| Formula | System | Theory | Remark | Mean optical dielectric constant |
|---|---|---|---|---|
| Hf0.5Zr0.5O2 with the monoclinic P21/c structure and 18.8% cationic substitution by Ge | relaxed lattice parameters and positions (zero stress), one Hf13Zr13Ge6O64 SQS, no configurational averaging | DFT (LDA) | not checked against measurements | 5.04 |